Calculated properties

## MoZnAs2 [R3m]
HSE06 hybrid DFT results
calculated smallest direct gap: 0.87 eV
mass per unit volume: 7.10 g/cm³
energy relative to the most stable decomposition products: 161 meV/atom

## fully lithiated graphite (LiC6)
r2SCAN meta-GGA results
ωp,min over all directions: 2.79 eV
intraband plasma frequency maximised over crystal directions: 6.94 eV
plasma frequency along the a axis: 6.94 eV
ħω_p,b: 6.94 eV
plasma energy along the c direction: 2.79 eV
square root of the Fermi-surface average of v_F²: 8.58 10⁵ m/s